At the BEEF-vdW level, Ag3Te2 (#113) (remark: doubtful: it includes the strain energy of another functional's geometry) shows an energy of formation of 0.02 eV/atom.
According to r2SCAN, CuFe3Sc2 (#194) has an energy of formation of -0.13 eV/atom.
According to r2SCAN, a sheet of W3Mo2S7Se3 (Cm) (1 layer) (remark: doubtful: it includes the strain energy of another functional's geometry) has an energy of formation of -0.86 eV/atom.
At the PBEsol level, NbNi2Zn3 (P4/mmm) shows an energy of formation of -0.19 eV/atom.
According to SevenNet-l3i5 (machine-learned potential), MgO6Ti3 (#148) has an energy of formation of -2.86 eV/atom.
At the LDA level, S4Se4TaW3 (#8) (remark: doubtful: it includes the strain energy of another functional's geometry) shows an energy of formation of -0.85 eV/atom.
At the vdW-DF level, SSiY2 (#141) shows an energy of formation of -1.58 eV/atom.
At the HSE06+D3(BJ) level, Hf4S7Se (#8) (remark: doubtful: it includes the strain energy of another functional's geometry) shows an energy of formation of -1.83 eV/atom.
According to r2SCAN, CHf2Mg (#166) has an energy of formation of -0.58 eV/atom.
According to WC, MoCo3Si3Ge (P1) (remark: doubtful: it includes the strain energy of another functional's geometry) has an energy of formation of -0.37 eV/atom.
At the r²SCAN+rVV10 level, silver indium diselenide (#33) shows an energy of formation of -0.50 eV/atom. In experiments on AgInSe2 (I-42d), the formation enthalpy is -241.8 kJ/mol.
According to SevenNet-0 (machine-learned potential), BaCuO6Te (#149) has an energy of formation of -1.31 eV/atom.
According to PBEsol, Ca4YIn5 (P4/mmm) has an energy of formation of -0.52 eV/atom.
At the HSE06 level, Ag5BiTe6 (#12) (remark: doubtful: it includes the strain energy of another functional's geometry) shows an energy of formation of -0.05 eV/atom.
At the LDA level, lithia (#225) (remark: doubtful: it includes the strain energy of another functional's geometry) shows an energy of formation of -2.04 eV/atom. In experiments on it, the formation enthalpy is -142.6 kcal/mol, or -2.061 eV/atom (anti-fluorite, 298 K).
At the SevenNet-l3i5 (machine-learned potential) level, cubic calcium hexafluorozirconate (#225) shows an energy of formation of -3.87 eV/atom.
According to LDA, GaIn2PSb2 (#119) (remark: doubtful: it includes the strain energy of another functional's geometry) has an energy of formation of -0.10 eV/atom.
According to optB86b-vdW, β-ZnP2 (P21/c) (remark: doubtful: it includes the strain energy of another functional's geometry) has an energy of formation of -0.23 eV/atom. In experiments on ZnP2 (phase not stated), the formation enthalpy is -101.7 kJ/mol (298 K, relative to white phosphorus).
At the PET-OMat-S (machine-learned potential) level, Ge2Sb2SeTe4 (#8) shows an energy of formation of -0.10 eV/atom.
At the MACE-MPA-0 (machine-learned potential) level, GaMgSc (#189) shows an energy of formation of -0.42 eV/atom.
According to r2SCAN, Zn3GeTe2F6 (C2) has an energy of formation of -1.91 eV/atom.
At the optB88-vdW level, In2Nb3Ta3 (#107) shows an energy of formation of 0.04 eV/atom.
At the r2SCAN level, Ta4Pt5 (I4/mmm) shows an energy of formation of -0.55 eV/atom.
At the r2SCAN level, As6Ca3Hf2Y (#12) shows an energy of formation of -1.41 eV/atom.